Simulation summary

compound, system, functional, remark, result
Mo(CH3NCH2) surface species on a Mo3Si(110) slab with silicon termination, -, optB88-vdW//rev-vdW-DF2, the same calculation in rev-vdW-DF2 missed its lab check, "formation energy relative to Mo(s), CH4(g), NH3(g) and H2(g) 2.12 eV"
the gas-phase reaction Al(N(CH3)2)2(dmap) → Al(CH3N(CH2)CH2CH(CH3)O)(N(CH3)2) + HN(CH3)2, dmap: 1-dimethylamino-2-propoxide, ωB97M(2)//PBE0-D3(BJ), the same calculation in ωB97M-V missed its lab check on main-group barriers; the saddle lies below the separated products, "transition-state enthalpy relative to reactants at 298 K, one step 168.2 kJ/mol"
Si at the Σ3 symmetric tilt boundary with (111) boundary plane and [1-10] tilt axis in fcc Ir, "substitutional for Ir in the GB plane, 0.77 nm² per solute", DFT (r2SCAN), this method missed its lab check, segregation energy relative to a substitutional site in bulk Ir (negative = favorable segregation) -0.12 eV
an isolated pair of neutral Zr and Cd atoms, "lowest electronic state found, head-on collision, by centre-of-mass energy", scalar-relativistic ωB97M-V, not checked against measurements, r_min(E = 1 eV) 2.375 Å; r_min(E = 3 eV) 2.122 Å; r_min(E = 10 eV) 1.799 Å; r_min(E = 30 eV) 1.493 Å; r_min(E = 100 eV) 1.180 Å; r_min(E = 300 eV) 0.928 Å
first intermediate in the aqueous cleavage of the Si-O bond of SiH(OH)2-OSiH3 (a cluster model of hydrogen silsesquioxane) by water (helped by H3PO4), "3 further explicit waters, etchant at 1 mol/L, associative path; at this point: adduct", B3LYP-D4/C-PCM, -, d(Si–O) for the bond to the leaving group 1.716 Å
TMA precursor adsorbed on bare Mo(110), "adsorbed as the whole molecule, 0.89 per square nanometre", r2SCAN+rVV10, "at best metastable, as a reacted form is lower in r2SCAN+rVV10", surface distortion energy 0.20 eV; adsorbate preparation energy 0.58 eV; interaction energy between the distorted adsorbate and distorted surface -2.93 eV; non-local van der Waals contribution to the adsorption energy -0.56 eV
amorphous HfO2 with 6.7 OH per nm², "reaction OH* + aniline → NHPh* + H2O, 1.19 nm² cell", HSE06-D3(BJ)//r2SCAN+rVV10, r2SCAN+rVV10 missed its lab check on barriers; one patch of a glass that a learned potential made, activation barrier relative to the adsorbed state 1.08 eV; ΔE‡ relative to the separated reactants -0.45 eV
gas-phase dissociative ionization e⁻ + GeH3(NMe2) → GeH2(NMe2)⁺ + H + 2 e⁻, -, ωB97M-V//ωB97X-D3(BJ), not checked against measurements, 0 K thermochemical threshold energy 9.78 eV